intermetallic YMgFe$_2$ (Pmma, orthorhombic) by r2SCAN → formation energy from the elements 0.0 eV atom⁻¹
lanthanum niobium germanide (La$_3$Nb$_2$Ge$_2$) (I4/mmm, tetragonal) by r2SCAN → mass per unit volume 6.76 g/cm³, ΔE vs. competing phases 107 meV atom⁻¹, cohesive energy of the solid 5.17 eV atom⁻¹, density of states at the Fermi level 0.54 per eV per atom
calcium zinc cobalt oxide (Ca$_3$ZnCoO$_6$) (Cc, monoclinic) by r2SCAN+U → formation energy from the elements -2.3 eV atom⁻¹
calcium zinc iron oxide (CaZn$_3$Fe$_8$O$_{16}$) (I$\bar{4}$2d, tetragonal), (001) slab by r2SCAN+U → E$_{surf}$ 1.1 J m-2
Ca2CuFeO3S (P4/nmm), (101) surface by r2SCAN → E$_{surf}$ 0.9 J m-2
iron palladium antimonide (FePdSb$_4$) (P2/m, monoclinic) by r2SCAN+rVV10 → shear modulus μ 53 GPa, Young's modulus 134 GPa
intermetallic MoCr$_2$Al$_8$ (C2/m, monoclinic), nonmagnetic calculation by r2SCAN → mass per unit volume 4.44 g/cm³, cohesive energy of the solid 3.94 eV atom⁻¹, density of states at the Fermi level 0.059 per eV per atom
copper hafnium tantalum telluride (CuHfTaTe$_5$) (P2$_1$/c, monoclinic) by r2SCAN+rVV10 → calculated E$_g$^dir 0.17 eV
Ta$_2$SiO$_7$ (P2/c, monoclinic) by r2SCAN+rVV10 → atomic volume 12 Å3/atom
barium zirconium tin oxide (BaZrSnO$_5$) (R$\bar{3}$m, rhombohedral) by r2SCAN → net magnetization 0.0 μB/atom
copper indium selenide (Cu$_5$InSe$_4$) (P6$_3$/mmc, hexagonal) by r2SCAN+rVV10 → formation energy from the elements -0.2 eV atom⁻¹
GeSe (R$\bar{3}$m, rhombohedral) by r2SCAN+rVV10 → shear modulus μ 22 GPa, Young's modulus 54 GPa